{"compound": "K₂O₆BrCl", "space_group": "No. 8", "method": "DFT (PBEsol)", "⟨d⟩ from the K site to its 19 NNs [angstrom]": 3.360}